Simulation summary

| compound | symmetry | theory | remark | result |
|---|---|---|---|---|
| Ba2TeO5 | C2/c, No. 15 | DFT (r2SCAN) | elastically unstable | elastic constant (C44) 2.4 GPa; elastic constant (C55) 56.8 GPa; elastic constant (C66) 42.7 GPa; elastic constant (C15) -14.0 GPa; elastic constant (C25) 7.5 GPa; elastic constant (C35) -9.4 GPa |
| Y4SbTeSe2 | P2/m, No. 10 | r2SCAN+rVV10 | - | elastic constant (C46) 27.2 GPa |
| ScCoRu2C | P4/mmm | DFT (r2SCAN) | - | elastic constant (C11) 459 GPa; elastic constant (C12) 132 GPa; elastic constant (C13) 111 GPa; elastic constant (C33) 390 GPa; elastic constant (C44) 97.4 GPa; elastic constant (C66) 132 GPa |
| BaSrCoO4 | P21/m | r2SCAN+U | - | elastic constant (C46) -7.6 GPa |
| diuranium trinitride | P-3m1, No. 164 | DFT (r2SCAN) | - | elastic constant (C11) 371 GPa; elastic constant (C12) 171 GPa; elastic constant (C13) 133 GPa; elastic constant (C33) 246 GPa; elastic constant (C44) 122 GPa; elastic constant (C14) 41.6 GPa |
| WLiF6 | P-1, No. 2 | r2SCAN+U | - | elastic constant (C24) 6.8 GPa; elastic constant (C25) -0.9 GPa; elastic constant (C26) -0.3 GPa; elastic constant (C34) -0.8 GPa; elastic constant (C35) 0.6 GPa; elastic constant (C36) -0.8 GPa |
| Ba2IrPdIn4 | Amm2 | DFT (r2SCAN) | - | elastic constant (C44) 23.3 GPa; elastic constant (C55) 25.2 GPa; elastic constant (C66) 45.8 GPa |
| C26H34Ag2N10O6 | P-1, No. 2 | r2SCAN+rVV10 | - | elastic constant (C45) -0.3 GPa; elastic constant (C46) -2.1 GPa; elastic constant (C56) 1.6 GPa |
| PrP3O9·3H2O | P-6, No. 174 | DFT (r2SCAN) | - | elastic constant (C11) 66.8 GPa; elastic constant (C12) 8.2 GPa; elastic constant (C13) 41.0 GPa; elastic constant (C33) 150 GPa; elastic constant (C44) 15.1 GPa |
| ZnCu2Ti3 | P4/mmm, No. 123 | DFT (r2SCAN) | - | elastic constant (C11) 165 GPa; elastic constant (C12) 117 GPa; elastic constant (C13) 113 GPa; elastic constant (C33) 156 GPa; elastic constant (C44) 90.4 GPa; elastic constant (C66) 74.3 GPa |
| AgPtInO4 | Imma | DFT (r2SCAN) | - | elastic constant (C11) 206 GPa; elastic constant (C12) 96.5 GPa; elastic constant (C13) 105 GPa; elastic constant (C22) 207 GPa; elastic constant (C23) 128 GPa; elastic constant (C33) 167 GPa |
| Sc6MoSb2 | P-62m | DFT (r2SCAN) | - | elastic constant (C11) 140 GPa; elastic constant (C12) 52.7 GPa; elastic constant (C13) 49.3 GPa; elastic constant (C33) 112 GPa; elastic constant (C44) 58.6 GPa |
| Zr5Au3 | P4/mmm | DFT (r2SCAN) | - | elastic constant (C11) 180 GPa; elastic constant (C12) 85.8 GPa; elastic constant (C13) 119 GPa; elastic constant (C33) 151 GPa; elastic constant (C44) 59.9 GPa; elastic constant (C66) 37.9 GPa |
| Ni16MgLa2 | R3m, No. 160 | DFT (r2SCAN) | - | elastic constant (C11) 250 GPa; elastic constant (C12) 108 GPa; elastic constant (C13) 89.7 GPa; elastic constant (C33) 273 GPa; elastic constant (C44) 58.7 GPa; elastic constant (C14) -4.1 GPa |
| GaK3O3 | C2/m, No. 12 | DFT (r2SCAN) | - | elastic constant (C46) 7.5 GPa |
| C11H13FN2O5 | P-1, No. 2 | r2SCAN+rVV10 | - | elastic constant (C45) -1.2 GPa; elastic constant (C46) 1.5 GPa; elastic constant (C56) -3.3 GPa |